DFT results

gaseous Cu(CH3N(CH3)CH2CH(CH2)O)(dmap), dmap: 1-dimethylamino-2-propoxide
functional: ωB97M-V//ωB97X-D3(BJ)
remark: a species has a lower, rearranged form
energy of the triplet relative to the singlet: 16.6 kJ/mol

gaseous IrO(EtCp)(CO)
functional: r²SCAN-D4//ωB97X-D3(BJ)
remark: strong spin-orbit coupling is left out
energy of the triplet relative to the singlet: 33.2 kJ/mol

gaseous Ni(SiClF2)Cl
functional: PBE0-D3(BJ)//ωB97X-D3(BJ)
energy of the triplet relative to the singlet: 5.6 kJ/mol